Task: estimate the HSE result for zinc-site mercury in Ag2ZnI4 (silver tetraiodozincate) (Pmn21) (1 in 4).
Answer: theoretical widest gap near the Fermi level 2.848 eV and theoretical gap between filled and empty levels 2.848 eV

Task: estimate the r²SCAN result for a (010)-oriented surface of CaYO2Cl (C2/m) (5.9 Å film).
Answer: electron affinity 1.2 eV

Q: What does TASK give for a two-dimensional (2D) nanosheet of H2P2ZrO6 (P-3) (2 layers)?
A: The hole mass (harmonic mean over directions) is 2.737 m_e.

Q: What does r2SCAN+SOC give for As substituting for Ge (6-fold site) in Al6Ge5 (R-3c) (1 in 30) (remark: doubtful: it includes the strain energy of another functional's geometry)?
A: The substitution energy is 0.1 eV.

Task: estimate the HSE result for a (100)-oriented surface of Ag2Al2SSe3 (C2) (10.8 Å film).
Answer: mean distance to the nearest neighbour 2.356 Å, distance between the film's outermost nuclei 11.30 Å and shortest distance between two atoms 2.238 Å

Q: What does EV93 give for PtNi2 (C2/m)?
A: The net magnetic moment is 0.6 μB/atom.

Q: What does r²SCAN give for a (10-10)-oriented surface of MgCuAs (P63mc) (17.7 Å film)?
A: The surface energy is 1.2 J/m2.

Q: What does DFT-LDA give for the (001) surface of ZrVGe (I4/mmm) (14.4 Å film) (remark: doubtful: it includes the strain energy of another functional's geometry)?
A: The surface energy is 1.9 J/m2.

Task: estimate the HSE result for a (110)-oriented surface of FeCo2Pt (P4mm) (3.7 Å film) (remark: doubtful: the cells may be in different spin or electronic states, so their differences needn't come from the stated change).
Answer: density of states within about 0.2 eV of the Fermi level 0.322 states/eV per atom, spin polarisation near the Fermi level -23.27 % and largest spin moment on one atom 3.527 μB

Task: estimate the WC result for a slab cut parallel to the (010) plane of La6AgIn5 (about 8 Å thick ({110} on the underlying cubic axes), with Ga for the outermost In).
Answer: density of states within about 0.2 eV of the Fermi level 1.177 states/eV per atom

Task: estimate the r²SCAN result for nickel-site gold (14-fold site) in Ni2Ge (dinickel germanide) (P63/mmc) (1 in 24).
Answer: density of states within about 0.4 eV of the Fermi level 0.543 states/eV per atom

Q: What does GGA-PBEsol give for a (110)-oriented surface of Hf2PdAu3 (P4mm) (4.9 Å film)?
A: The surface energy is 1.5 J/m2.

Task: estimate the HSE result for MgZn3Se2S2 (Cmm2).
Answer: theoretical band gap 2.9 eV

Q: What does MVS give for Bi2Pd (Pa-3)?
A: The density of states within about 0.4 eV of the Fermi level is 0.425 states/eV per atom.

Task: estimate the GGA-PBEsol result for aluminum-site palladium in β-aluminium titanate (12.5% Pd).
Answer: theoretical gap between filled and empty levels 0.668 eV

Q: What does r2SCAN+SOC give for a neutral molybdenum-on-ruthenium antisite defect (8-fold site) in Mo2Ru4CuAl (R-3m) (32-atom cell)?
A: The density of states within about 0.4 eV of the Fermi level is 0.407 states/eV per atom.

Q: What does r²SCAN give for a (110)-oriented surface of CaMgLa2 (P4/mmm) (5.7 Å film)?
A: The theoretical band gap is 0.0 eV.

Task: estimate the SCAN+rVV10 result for a two-dimensional (2D) nanosheet of CaC12 (P6/mmm) (3 layers).
Answer: theoretical band gap 0.0 eV
When bulk CaC12 (simple cubic) is measured, the band gap is 0 eV (a metal, no gap).

Q: What does GGA-PBEsol give for strontium-site zirconium in SrRuRhP2 (I-4m2) (1 in 5)?
A: The density of states within about 0.4 eV of the Fermi level is 0.440 states/eV per atom.

Task: estimate the WC result for a neutral gallium monovacancy in a sheet of GaSF (48-atom cell) (remark: doubtful).
Answer: electron affinity 6.5 eV

Q: What does r²SCAN give for a (010) film of PtPd4Bi (about 8 Å thick (on the ordered crystal's own axes))?
A: The work function is 4.7 eV.

Q: What does DFT-LDA give for a slab cut parallel to the (110) plane of RbScO2 (about 10 Å thick (on the ordered crystal's own axes), with Cs for the outermost Rb)?
A: The ionization energy is 4.2 eV.

Q: What does r²SCAN give for niobium-site zinc in beta-W-type Nb3In (1 in 24)?
A: The density of states within about 0.4 eV of the Fermi level is 1.010 states/eV per atom.

Q: What does r²SCAN give for a (11-20)-oriented surface of TaNiSi (R-3m) (7.7 Å film)?
A: The surface energy is 2.2 J/m2.